amorphous gallium zinc oxide with an atomic Ga:Zn ratio of 1:1, O atom (bonded to 1 Ga and 3 Zn; 3.97 Å from the defect) at an O vacancy holding two H (charge 0; as two H on metals; the missing O was bonded to 2 Ga and 2 Zn; nearest metals Ga at 1.9 Å, Zn at 2.3 Å, Zn at 2.7 Å, Zn at 3.0 Å and Ga at 3.0 Å) | HSE06 on r²SCAN geometries (remark: such values missed their lab check; a learned potential made the glass; the sign means little, as η is near 1) | C_Q(¹⁷O): -2.82 MHz
a-In–Ga–Zn–O with cation ratio In:Ga:Zn = 1:3:6, O atom (bonded to 1 In and 4 Zn; to 4 Zn without the defect; 2.93 Å from the defect) at an O vacancy (charge +2; the missing O was bonded to 2 Ga and 1 Zn; nearest metals Ga at 1.8 Å, Zn at 2.0 Å, Ga at 2.7 Å, Zn at 3.0 Å and Zn at 3.5 Å) | LAK on r²SCAN geometries (remark: such values missed their lab check; a learned potential made the glass; includes a lasting rearrangement of the glass) | C_Q(¹⁷O): 2.31 MHz
amorphous gallium zinc oxide with an atomic Ga:Zn ratio of 1:2, Ga atom (neighbours O at 1.82, 1.86 and 1.99 Å; nearest metal Zn at 3.02 Å; 1.7 Å from the defect) with the most spin in its sphere at an O vacancy (charge +1; the missing O was bonded to 1 Ga and 2 Zn; nearest metals Ga at 1.7 Å, Zn at 2.0 Å, Zn at 2.3 Å, Ga at 3.2 Å and Ga at 3.5 Å) | r2SCAN (remark: not checked against measurements; a learned potential made the glass; this method's Ga and In couplings were 30 to 70% too small in two measured radicals; the isotropic part lacks core polarization; this form is never the stable one in HSE06) | Fermi contact term of the ⁶⁹Ga nucleus: 1794 MHz | ⁶⁹Ga principal HFCC (smallest in magnitude): 1733 MHz | intermediate-magnitude principal value of the ⁶⁹Ga hyperfine tensor: 1736 MHz | ⁶⁹Ga hyperfine tensor eigenvalue of greatest magnitude: 1913 MHz
w-AlN:Sc with Sc at 16.7% of cation sites, (0001)-oriented film at -3% epitaxial strain, biaxial, one Al₄₀Sc₈N₄₈ special quasirandom structure, uniform switching through the hexagonal layered (h-BN-type) phase | LDA (remark: not checked against measurements) | transition-state energy for polarization switching, relative to the initial polar state: 552.5 meV per formula unit | energy of the polarization-reversed state with respect to the starting state, for a fixed dopant arrangement: 1.4 meV per formula unit
non-crystalline SiO₂ carrying 4.1 OH per nm² of surface, C atom (bonded to 3 H and Al) of intact adsorbed AlMeCl2, coverage 0.69 × 10¹⁴ cm⁻² | HSE06 ΔSCF on r²SCAN+rVV10 geometries (remark: not checked against measurements; one small patch, and a learned potential made the glass; the surface is metastable, as it has a lower form) | core-level C 1s binding-energy shift (relative to C bonded to 3 H and Al in gaseous AlMeCl2): -1.33 eV
FeB-type TiSi 95° (1̄ 1̄ 0)/(1̄ 0 1) asymmetric GB | r2SCAN (remark: not checked against measurements; may depend on the cell's size) | excess energy of the grain boundary per unit area: 1.62 J m-2
interstitial O₂ molecule in amorphous In-Ga-Zn oxide (In:Ga:Zn = 3:1:1), void-adjacent sites (mean), Fermi energy at the CB minimum, w.r.t. O₂ gas | DD-PBE0 (remark: a learned potential made the glass; not checked against measurements, and a related check on crystals missed; without dispersion) | formation energy in charge state 0: 0.94 eV | formation energy in charge state -1: 0.28 eV | formation energy in charge state -2: -0.12 eV
gas-phase dissociative electron attachment e⁻ + SiH2Me → SiHMe⁻ + H | B2GP-PLYP-D3(BJ)//ωB97X-D3(BJ) (remark: not checked against measurements) | reaction threshold energy from thermochemistry at 0 K: 2.22 eV